trigonal Cl2 Ge1 Y2 (P-3m1, trigonal), sheet, 2-layer-thick film
functional: r2SCAN+D3(BJ)
E_vac − E_VBM: 4.41 eV

Ti6AlAs2 (P-62m)
functional: MACE-MPA-0 (machine-learned potential)
Voigt–Reuss–Hill shear modulus: 66.96 GPa
Young's modulus E in the Hill approximation: 177.0 GPa
elastic constant C11: 260.8 GPa
elastic constant C12: 141.0 GPa
elastic constant C13: 127.7 GPa
elastic constant C33: 194.1 GPa

hexagonal C1 Cr1 Ga1 Nb1 (11-20) surface (P6_3mc, hexagonal), slab thickness = 6.0 Å
functional: HSE06
remark: doubtful: it includes the strain energy of another functional's geometry
surface energy γ: 2.50 J m-2

trigonal Ca1 In1 Zn1 (P31m, trigonal)
functional: r2SCAN+rVV10
density of states within about 0.4 eV of the Fermi energy: 0.545 states/eV per atom

RhPd5 (P4/mmm), (101) surface, 10.6 Å film
functional: LDA
remark: doubtful: it includes the strain energy of another functional's geometry
surface energy γ: 2.28 J m-2

wolframite-type ScTaO4 (P2/c, monoclinic), K dopant on a Sc site, substitution level 1/8
functional: HSE06
cell length a: 4.827 Å
unit cell dimension b: 5.740 Å
length of lattice vector c: 5.198 Å
average distance from the impurity site to the 6 nearest atoms: 2.489 Å
relative variation of the volume per atom: 3.246 %

ZrPd6Sb (P4/mmm)
functional: PBEsol
calculated electronic band gap: 0.00 eV

rhombohedral Co1 Si1 V1 (R-3m, rhombohedral), neutral vanadium interstitial, 24-site supercell, all Δμ = 0 relative to the elemental phases
functional: HSE06
remark: doubtful: it includes the strain energy of another functional's geometry
formation enthalpy: -0.93 eV

tetragonal S1 Se4 Sn5 (100) surface (I4/mmm, tetragonal), slab thickness = 4.2 Å
functional: HSE06
E_vac − E_CBM: 3.41 eV

tetragonal Mg3 Ru1 (I4/mmm, tetragonal)
functional: r2SCAN+SOC
density of states within about 0.4 eV of the Fermi energy: 0.541 states/eV per atom

TaSi2 (P3112), V substituting for Si, 1 in 18
functional: PBEsol
substitution energy E_sub: 1.55 eV

tetragonal Mo5 Nb4 Ta1 (110) surface (P4/mmm, tetragonal), slab thickness = 4.5 Å
functional: r2SCAN+SOC
work function φ: 4.44 eV

rhombohedral Ag1 In1 Se1 Te1 (11-20) surface (R3m, rhombohedral), slab thickness = 6.7 Å
functional: LDA
calculated lowest direct band-gap energy E_dir: 0.420 eV

BaSrPtGe (R3m), (11-20) surface, 11.0 Å film
functional: PBEsol
surface energy γ: 0.65 J m-2

orthorhombic V3 W1 (Cmcm, orthorhombic)
functional: r²SCAN
cell length a: 6.063 Å
unit cell dimension b: 8.548 Å
length of lattice vector c: 4.301 Å
crystal density: 10.03 g cm⁻³
nearest-neighbor distance averaged over all atoms: 2.591 Å
shortest interatomic distance d_min: 2.588 Å

zinc-blende HgSe (F-43m, cubic), Hf dopant on a Hg site, substitution level 1/16
functional: r²SCAN
cell length a: 6.229 Å
average distance from the impurity site to the 4 nearest atoms: 2.539 Å
relative variation of the volume per atom: 2.177 %

tetragonal Al4 Ni1 Ru3 (I4/mmm, tetragonal), neutral missing Al atom, 32-site supercell, all Δμ = 0 relative to the elemental phases
functional: r²SCAN
formation enthalpy: 4.35 eV

tetragonal La4 P1 Se3 (I4/mmm, tetragonal)
functional: PBEsol
calculated electronic band gap: 0.00 eV

hexagonal Lu1 P1 Pt1 (11-20) surface (P-6m2, hexagonal), slab thickness = 4.1 Å
functional: PBEsol
density of states within about 0.2 eV of the Fermi energy: 0.644 states/eV per atom

tetragonal Au2 Ge2 La1 (P4/nmm, tetragonal), neutral missing Au atom (4-fold site), 30-site supercell, all Δμ = 0 relative to the elemental phases
functional: r2SCAN+SOC
remark: doubtful: it includes the strain energy of another functional's geometry
formation enthalpy: 1.00 eV

hexagonal C6 Ca1 (P6_3/mmc, hexagonal), Zr dopant on a Ca site, substitution level 1/8
functional: r2SCAN+SOC
density of states within about 0.4 eV of the Fermi energy: 0.176 states/eV per atom

monoclinic B1 La1 Pt3 (Pm, monoclinic), neutral missing Pt atom (12-fold site), 30-atom simulation cell
functional: r2SCAN+SOC
density of states within about 0.4 eV of the Fermi energy: 0.239 states/eV per atom

hexagonal K1 Sb5 V3 (P6/mmm, hexagonal)
functional: HISS
density of states within about 0.4 eV of the Fermi energy: 0.425 states/eV per atom

tetragonal Mg1 N1 O1 Sc1 (P4/mmm, tetragonal), neutral missing Mg atom, 32-site supercell, all Δμ = 0 relative to the elemental phases
functional: SevenNet-0 (machine-learned potential)
formation enthalpy: 2.45 eV